r²SCAN predicts that a ZrTiPdIn(110) slab [P4mm] (slab thickness = 12.8 Å) has a theoretical energy band gap of 0.00 eV.
GGA-PBEsol gives In substituting for Zn in Au7Zn [Fm-3m] (1 in 4) a mean density of states in a window of roughly ±0.4 eV centred on E_F of 0.312 states/eV per atom.
optB88-vdW gives Ca3ScNBiSb [C2/c] a mean density of states in a window of roughly ±0.4 eV centred on E_F of 0.086 states/eV per atom.
r2SCAN+SOC gives neutral Sc on the Zr site in ScZrS [P4/nmm] (periodic cell with 24 atoms) a mean density of states in a window of roughly ±0.4 eV centred on E_F of 0.704 states/eV per atom.
r2SCAN+rVV10 predicts that a Ti-for-Pb substitution in rock-salt PbTe (1/16 substitution) (remark: doubtful: the run may have ended in a false, metastable or unconverged electronic or spin state) has a theoretical largest gap near E_F of 0.947 eV and a theoretical gap between the highest occupied and lowest unoccupied levels of 0.000 eV. In experiments on undoped PbTe (Fm-3m), the band gap is 0.31 eV (direct).
PBEsol+DMFT predicts that NbMoSe3Te [Imm2] has a theoretical energy band gap of 0.00 eV.
BEEF-vdW gives a W-for-Ge substitution in Hf5Ge3 [P63/mcm] (1/12 substitution) (remark: doubtful: it includes the strain energy of another functional's geometry) a ΔE_sub of 2.53 eV.
PET-MAD-S 1.6 (machine-learned potential) predicts that RhAg2Zn5 [I4/mmm] (remark: without LO-TO splitting) has a highest phonon wavenumber at q = 0 (without LO–TO splitting) of 195 1/cm.
HISS gives Au7Zn2Ga2 [Imm2] a mean density of states in a window of roughly ±0.4 eV centred on E_F of 0.229 states/eV per atom.
GGA-PBEsol gives a slab model of the (101) surface of Fe6Co2N (about 8 Å thick, orientation given in the ordered crystal's axes, with manganese in place of the outermost cobalt) a workfunction of 4.82 eV.
HSE gives InGa2As2Sb [I-4m2] an average electron effective mass of 0.03 m_e.
GGA-PBEsol predicts that YCo2Ir3 [Cmmm] has a mean density of states in a window of roughly ±0.4 eV centred on E_F of 1.480 states/eV per atom.